Calculated properties

Calculations on a N dopant on a Se site (N_Se) in CdInPSe (No. 160) with DFT-HSE06 yield a (−/0) CTL above the VBM of 0.05 eV and a (−/0) CTL below the CBM of 1.31 eV.
With DFT-HSE06, we obtain for a pair made of a Zr dopant on an Al site and a H interstitial (Zr_Al–H_i) in wurtzite AlN (No. 186) a (0/2+) CTL above the VBM of 2.41 eV, a (0/2+) CTL below the CBM of 3.19 eV, a (−/0) CTL above the VBM of 5.12 eV and a (−/0) CTL below the CBM of 0.47 eV.
With DFT-HSE06, we obtain for a pair made of an Al dopant on a Hf site and a vacancy on the O sublattice (Al_Hf–V_O) in ferroelectric orthorhombic HfO2 a (+/2+) CTL above the VBM of 0.64 eV, a (+/2+) CTL below the CBM of 5.44 eV, a (0/+) CTL above the VBM of 4.12 eV, a (0/+) CTL below the CBM of 1.96 eV, a (−/0) CTL above the VBM of 4.42 eV and a (−/0) CTL below the CBM of 1.66 eV.
With DFT-HSE06, we obtain for a vacancy on the In sublattice (V_In) in GeInS3 (No. 162) (remark: further charges may be stable) a (0/+) CTL above the VBM of 0.61 eV, a (0/+) CTL below the CBM of 1.31 eV, a (−/0) CTL above the VBM of 0.98 eV, a (−/0) CTL below the CBM of 0.93 eV, a (2−/−) CTL above the VBM of 1.23 eV and a (2−/−) CTL below the CBM of 0.68 eV.
Calculations on antisite As on the Al sublattice (As_Al) in ordered Ga0.875Al0.125As (No. 216) with DD-RSH-CAM (remark: further charges may be stable) yield a (+/2+) CTL above the VBM of 0.55 eV, a (+/2+) CTL below the CBM of 1.09 eV, a (0/+) CTL above the VBM of 0.97 eV and a (0/+) CTL below the CBM of 0.67 eV.
With DD-RSH-CAM, we obtain for Br vacancy in C6H7BrO3 (P212121) a (0/+) CTL above the VBM of 1.54 eV, a (0/+) CTL below the CBM of 5.76 eV, a (−/0) CTL above the VBM of 5.31 eV and a (−/0) CTL below the CBM of 1.99 eV.
Measurements on InP (F-43m) find a defect level above the valence band of 0.03 eV (for Si, acceptor) and a defect level above the valence band of 31 meV, or 0.031 eV (for Si, acceptor, approximate, deduced from luminescence). Calculations on a Si dopant on a P site (Si_P) in zinc-blende InP with r²SCAN+rVV10 with HSE06 band edges yield a (−/0) CTL above the VBM of 0.19 eV and a (−/0) CTL below the CBM of 1.22 eV.
Calculations on a vacancy on the Y sublattice (V_Y) in PS4Y (No. 142) (site at 0 0.25 0.38, multiplicity 8, Wyckoff letter a) with r²SCAN with HSE06 band edges (remark: further charges may be stable) yield a (−/+) CTL above the VBM of 1.20 eV, a (−/+) CTL below the CBM of 2.01 eV, a (2−/−) CTL above the VBM of 1.51 eV, a (2−/−) CTL below the CBM of 1.70 eV, a (3−/2−) CTL above the VBM of 1.55 eV and a (3−/2−) CTL below the CBM of 1.66 eV.
With DD-RSH-CAM, we obtain for a vacancy on the N sublattice (V_N) in C12H16CaK2N12O16 (No. 12) (Wyckoff site 4g, x = 0, y = 0.15, z = 0) (remark: further charges may be stable) a (0/+) CTL above the VBM of 4.63 eV, a (0/+) CTL below the CBM of 4.15 eV, a (−/0) CTL above the VBM of 6.80 eV and a (−/0) CTL below the CBM of 1.98 eV.
With r²SCAN with HSE06 band edges, we obtain for a Sn dopant on an In site (Sn_In) in ordered AgIn0.5Ga0.5O2 (No. 164) a (0/+) CTL above the VBM of 1.70 eV and a (0/+) CTL below the CBM of 0.05 eV.
Calculations on a H interstitial (H_i) in Al2B2CaO7 (No. 167) with r²SCAN with HSE06 band edges yield a (−/+) CTL above the VBM of 4.02 eV and a (−/+) CTL below the CBM of 2.56 eV.
Calculations on an oxygen–zinc divacancy (V_O–V_Zn) in wurtzite OZn (No. 186) with DFT-r2SCAN (remark: at or just beyond a band edge in HSE06) yield a (2−/0) CTL above the VBM of 1.58 eV.